DFT results

Crystal  Space group  Method  Remark  Formation energy [eV per atom]
ordered OsOBr0.5Cl1.5  C2, no. 5  r2SCAN+rVV10  -  -0.81
ordered Ga0.6In0.4P0.4Sb0.6  I-4m2, no. 119  DFT (PBEsol)  -  -0.12
Hf3Co2Ir2Si5  Pmm2  r2SCAN meta-GGA  -  -0.69
Pb4 S2 Se3 Zn1  R-3m, no. 166  r2SCAN+SOC  -  -0.53
Cu7 V1  Fm-3m, no. 225  r2SCAN meta-GGA  -  0.11
NiGe  P213  SCAN  doubtful: it includes the strain energy of another functional's geometry  -0.18
Ba2AuAg3Ge4  P-4m2  DFT (PBEsol)  -  -0.38
SrZn3Ga  I4mm  GAM  -  0.01
Ca1 Mn2 O8  P-3m1, no. 164  rVV10  -  -1.75
Ag1 Sc1 Te2  I-42d, no. 122  TM  -  -0.55
As1 Cs1 Mg4 N2  P4/mmm, no. 123  DFT-LDA  doubtful: it includes the strain energy of another functional's geometry  -0.67
C4H4S2  P2_1, no. 4  rVV10  -  0.13